| compound | space group | system | functional | remark | result |
|---|---|---|---|---|---|
| Cu3Al | P63/mmc | (0001) facet, 8.4 Å film | r²SCAN | doubtful | density of states within about 0.2 eV of the Fermi level 0.363 states/eV per atom |
| Cs2ReFBr5 | I4mm | (100) facet, 7.5 Å film | HISS | not the ground state | ionization potential 7.27 eV |
| GdNbO4 | I41/a | (101) surface, 4.7 Å film | GGA-PBEsol | - | electron affinity 2.35 eV |
| IrCoGe4 | P4/mmm | (101) facet, 6.6 Å film | r²SCAN | - | density of states within about 0.2 eV of the Fermi level 0.519 states/eV per atom |
| TaNbRu | Fmm2 | - | HSE | - | volume 16.4 Å³ per atom |
| ordered In0.375Ga0.125Al0.5Sb | Pm | neutral Sb-on-In antisite (site 2 of 3), 32-atom cell, from the pure elements | DFT-LDA | doubtful: it includes the strain energy of another functional's geometry | defect formation energy 1.44 eV |
| 4H-NbSe2 | P-6m2 | Bi substituting for Se (site 4 of 4), 1 in 24 | BEEF-vdW | doubtful: the average over energy may be far from the value at the Fermi level itself, and can even change the other way | density of states within about 0.4 eV of the Fermi level 0.764 states/eV per atom |
| K2TiSnO6 | P4mm | Pb substituting for Sn, 1 in 4 | r²SCAN | - | lattice constant a 3.743 Å; lattice constant c 11.40 Å; mean distance from the doped site to its 5 nearest neighbours 2.119 Å; change in volume per atom 1.138 % |
| CaSb2F12 | P-1 | 2D slab, 1 layer | r2SCAN+D3(BJ) | - | energy of formation -2.84 eV per atom |
| BaRhO6I | P312 | neutral H interstitial, 27-atom cell | DFT-LDA | - | net spin moment of the cell 1 μB; largest spin moment on one atom 0.158 μB |
| YSc3C2S2 | P3m1 | neutral native C interstitial, 32-atom cell | GGA-PBEsol | - | density of states within about 0.4 eV of the Fermi level 0.164 states/eV per atom |
| Cd5ZnTe6 | Pm | Sb substituting for Te (site 5 of 6), 1 in 12 | r²SCAN | - | computed widest gap near the Fermi level 1.050 eV; computed gap between filled and empty levels 0.000 eV |